Simulation summary

PBE+U run on orthorhombic CrLa₄LiO₈ (Cmmm) finished: energy of formation = -3.40 eV per atom
PBEsol run on tetragonal Al₂CoRu (P4/mmm), -2.4% biaxial strain parallel to (001) finished: density of states within about 0.2 eV of the Fermi level = 0.517 states/eV per atom, mean Fermi velocity = 4.221 10⁵ m/s, energy relative to the unstrained cell = 15.89 meV/atom, mean in-plane stress, positive in tension = -8.485 GPa
PBE run on monoclinic HfSiC₂ (Cm) (remark: doubtful) finished: mean electron mass = 0.73 electron masses
GW (G0W0@PBE) run on rutile germanium dioxide (P4₂/mnm), +2% strain applied along the [001] axis finished: calculated smallest direct gap = 3.039 eV [expt.: unstrained GeO2 (rutile, P42/mnm): band gap 4.68 eV]
PBE run on rhombohedral Bi₂Au₄Ba (R3̄m), -2% biaxial strain parallel to (0001) finished: density of states within about 0.2 eV of the Fermi level = 0.365 states/eV per atom, energy relative to the unstrained cell = 5.203 meV/atom, mean in-plane stress, positive in tension = -1.328 GPa
PBE run on SOD-magnesium oxide finished: energy relative to the wurtzite structure = 63.16 meV/atom
PBEsol run on tetragonal Al₅In₂Sb₇ (I4̄m2) finished: hole mass (harmonic mean over directions) = 0.128 m_e
r²SCAN+D3(BJ) run on beta-H₂CdO₂, +0.5% biaxial strain parallel to (0001) finished: strain normal to the (0001) plane = -0.451 %